Calculated properties

- Pd3 Pt2 Si4 in No. 156, P = 2.5 GPa: r²SCAN density of states within about 0.2 eV of the Fermi energy 0.368 states/eV per atom
- Pt4CuZn3 in I4/mmm, -1.5% biaxial strain in the (110) plane: GGA-PBEsol density of states within about 0.2 eV of the Fermi energy 0.267 states/eV per atom, elastic strain energy 6.635 meV/atom, average in-plane stress (σxx + σyy)/2 (tensile > 0) -5.021 GPa
- Ge1 In1 Mg2 Sr1 in No. 107, P = 4.5 GPa: LAK density of states within about 0.2 eV of the Fermi energy 0.216 states/eV per atom
- Ta1 Zr5 in No. 189: GGA-PBEsol density of states within about 0.2 eV of the Fermi energy 1.358 states/eV per atom